Within r2SCAN, the (100) surface of V5Mo [Cmmm] (6.3 Å film) is found to have a density of states N(E) averaged over approximately EF ± 0.2 eV of 1.471 states/eV per atom.

Within PBEsol, a (1 0 0)-oriented surface of tetragonal hafnium iron germanide HfFe4Ge6 [I-42m] (9.1 Å thick film) is found to have a surface energy per unit area of 2.10 J/m².

Zr3S [Cmcm] was studied in LDA, where its density of states N(E) averaged over approximately EF ± 0.4 eV equals 0.753 states/eV per atom.

Within PBEsol, Cd incorporated on the Ag sublattice (Cd_Ag) in tetragonal Sr2Ir3AgSn4 intermetallic [P-4m2] (1 out of 4) is found to have a density of states N(E) averaged over approximately EF ± 0.4 eV of 0.603 states/eV per atom.

Within SevenNet-l3i5 (machine-learned potential), Ca3Zn2As4 [C2/m] is found to have an average volume per atom of 22.8 A^3/atom.

Within HISS, a (1 0 1)-oriented surface of tetragonal HfTa5Mo4 intermetallic [P4/mmm] (6.3 Å thick film) (remark: doubtful: it includes the strain energy of another functional's geometry) is found to have a surface energy per unit area of 3.19 J/m².

Within r2SCAN, a neutral B monovacancy (V_B) in tetragonal titanium iron rhodium boride Ti2FeRh5B2 [P4/mbm] (periodic cell with 40 atoms) is found to have a largest local magnetic moment (spin contribution) of 3.476 Bohr magnetons.

monoclinic YLuH2O2S2 [Pm] was studied in SevenNet-l3i5 (machine-learned potential), where its average volume per atom equals 15.3 A^3/atom.

Within r2SCAN+rVV10, a (1 1 0)-oriented surface of cubic rubidium cobalt hydride Rb3CoH6 [Fm-3m] (11.9 Å thick film) is found to have an E_vac − E_VBM of 2.69 eV.

monoclinic FrAgSnCl2F4 [C2] was studied in HISS, where its conduction-band effective mass equals 0.55 m₀.

Within HSE06, the (110) surface of half-Heusler ZrPdGe [F-43m] (10.8 Å film) is found to have a computed minimum direct energy gap of 0.465 eV.

tetragonal calcium cobalt antimonide CaCoSb2 [P4/nmm] was studied in r2SCAN, where its density of states N(E) averaged over approximately EF ± 0.4 eV equals 0.535 states/eV per atom, its spin polarization near the Fermi level equals -8.67 % and its largest local magnetic moment (spin contribution) equals 1.040 Bohr magnetons.

A (1 1 0)-oriented surface of tetragonal La4AgAl intermetallic [P4/mmm] (10.9 Å thick film) was studied in MACE-MPA-0 (machine-learned potential), where its surface energy per unit area equals 0.68 J/m².

As substituting for Sn in Ca3Al4Sn2 [P31m] (1 in 6) was studied in OFR2, where its density of states N(E) averaged over approximately EF ± 0.4 eV equals 0.336 states/eV per atom.

P incorporated on the As sublattice (P_As) in tetragonal barium rhodium gallium arsenide BaRh2GaAs [I4mm] (1 out of 5) was studied in r2SCAN, where its ΔE_sub equals -0.50 eV.

S substituting for O (site 4 of 4) in La3InO6 [Cmc21] (1 in 24) was studied in HSE06, where its computed largest energy gap near the Fermi level equals 3.928 eV and its computed E_LUMO − E_HOMO equals 3.928 eV.

A (1 1 0)-oriented surface of orthorhombic Co2PtCu2 intermetallic [Immm] (4.2 Å thick film) was studied in optPBE-vdW, where its density of states N(E) averaged over approximately EF ± 0.2 eV equals 0.963 states/eV per atom, its spin polarization near the Fermi level equals -62.06 % and its largest local magnetic moment (spin contribution) equals 1.773 Bohr magnetons.

Within PBEsol, Cl substituting for C in Mo2C [Pbcn] (1 in 8) is found to have a density of states N(E) averaged over approximately EF ± 0.4 eV of 0.593 states/eV per atom.

As incorporated on the P sublattice (As_P) in monoclinic ScAgP2O7 [C2] (1 out of 6) was studied in PET-OMat-S (machine-learned potential), where its ΔE_sub equals 3.86 eV.

Within PBEsol, a (1 1 0)-oriented surface of monoclinic ZnGa4Al5 intermetallic [P2/m] (4.1 Å thick film) (remark: doubtful) is found to have a work function φ of 4.22 eV.

Within HSE12s, the (110) surface of Y2RuCo [Fm-3m] (14.1 Å film) is found to have a computed band gap Eg of 0.00 eV.

Within rev-vdW-DF2, a neutral Sr interstitial (Sr_i) in tetragonal barium strontium hafnium oxide BaSr2Hf3O9 [P4/mmm] (30-atom supercell, referenced to the pure elements) (remark: doubtful: it includes the strain energy of another functional's geometry) is found to have an E_f of 7.08 eV.

beta-LiSn [I41/amd] was studied in r2SCAN+D3(BJ)+SOC, where its density of states N(E) averaged over approximately EF ± 0.4 eV equals 0.242 states/eV per atom.

A neutral As-on-P antisite defect (As_P) (site 2 of 3) in orthorhombic ordered NbAs0.375P0.625 [Cmm2] (periodic cell with 32 atoms) was studied in PBEsol, where its density of states N(E) averaged over approximately EF ± 0.4 eV equals 0.265 states/eV per atom.

Zn incorporated on the Al sublattice (Zn_Al) (site 1 of 3) in orthorhombic PtCuAl6 intermetallic [Pmmm] (1 out of 24) was studied in TM (remark: doubtful: the cell isn't fully relaxed), where its ΔE_sub equals 0.28 eV.

tetragonal Rb2RuCl4Br2 [I4/mmm] was studied in PBEsol, where its E_form equals -1.24 eV/atom.

Sn incorporated on the Bi sublattice (Sn_Bi) in anti-ThCr2Si2-type La2BiO2 (1 out of 5) was studied in HSE06, where its ΔE_sub equals 0.74 eV.

Within LDA, a (0 1 0)-oriented surface of orthorhombic silver tin titanium sulfide Ag2SnTiS4 [Pmn21] (13.1 Å thick film) is found to have an E_vac − E_VBM of 5.65 eV.

Within PET-OMat-S (machine-learned potential), orthorhombic Co5NiGa6 intermetallic [Cmmm] is found to have a bulk modulus K of 165 GPa.

Within vdW-DF3-opt2, a (10-10)-oriented surface of trigonal yttrium zirconium nitride Y2ZrN3 [P-3m1] (5.8 Å thick film) is found to have a density of states N(E) averaged over approximately EF ± 0.2 eV of 0.316 states/eV per atom.

A 2D sheet of monoclinic gold thallium bromide AuTlBr4 [C2/m] (2-layer stack) was studied in HSE06, where its E_vac − E_VBM equals 7.26 eV.

Cu incorporated on the Mn sublattice (Cu_Mn) in B2 MnPd (1 out of 16) was studied in HSE06, where its density of states N(E) averaged over approximately EF ± 0.4 eV equals 0.360 states/eV per atom, its spin polarization near the Fermi level equals -1.82 %, its total spin moment per cell equals 4.679 Bohr magnetons and its largest local magnetic moment (spin contribution) equals 4.528 Bohr magnetons.